Computed values

RbSc(SeO₃)(SeO₄) [No. 166] by r²SCAN → elastic shear modulus 17.8 GPa, Young's modulus E 45.3 GPa, Poisson's coefficient ν 0.27, theoretical density 3.62 g/cm3, K 20.9 GPa, AU 6.1
Ba₃MnTi₂O₈ [No. 164] by r2SCAN+U → elastic shear modulus 41.5 GPa, Young's modulus E 107 GPa, Poisson's coefficient ν 0.29, theoretical density 5.16 g/cm3, K 85.3 GPa, AU 0.58
V2Si2O7 [P-1] by r2SCAN+U → elastic shear modulus 80.2 GPa, Young's modulus E 209 GPa, Poisson's coefficient ν 0.30, theoretical density 3.77 g/cm3, K 171 GPa, AU 0.60
Ti₂Ta₃Al₃ [No. 47] by r²SCAN → elastic shear modulus 66.3 GPa, Young's modulus E 173 GPa, Poisson's coefficient ν 0.31, theoretical density 8.94 g/cm3, K 150 GPa, AU 3.0
BaSr₂Zn₂ [No. 127] by r²SCAN → elastic shear modulus 10.8 GPa, Young's modulus E 27.6 GPa, Poisson's coefficient ν 0.27, theoretical density 4.03 g/cm3, K 20.2 GPa, AU 0.39
In₂CrSbO₈ [No. 65] by r2SCAN+U → elastic shear modulus 85.1 GPa, Young's modulus E 223 GPa, Poisson's coefficient ν 0.31, theoretical density 6.30 g/cm3, K 192 GPa, AU 2.0
ZnCoO3 [P-1] by r2SCAN+U → elastic shear modulus 64.4 GPa, Young's modulus E 174 GPa, Poisson's coefficient ν 0.35, theoretical density 6.05 g/cm3, K 188 GPa, AU 1.7
Hf₆PtSb₂ [No. 189] by r²SCAN → elastic shear modulus 72.3 GPa, Young's modulus E 184 GPa, Poisson's coefficient ν 0.28, theoretical density 13.2 g/cm3, K 137 GPa, AU 0.15